{"compound": "AuIn(001) surface", "space_group": "Cmcm", "system": "film thickness 10.7 Å", "method": "DFT-r2SCAN", "density of states within about 0.2 eV of the Fermi energy [states/eV per atom]": 0.368}
{"compound": "CaCo₄Sn₆(001) surface", "space_group": "I4̄2m", "system": "film thickness 4.6 Å", "method": "DFT-HSE06", "remark": "doubtful", "density of states within about 0.2 eV of the Fermi energy [states/eV per atom]": 0.443}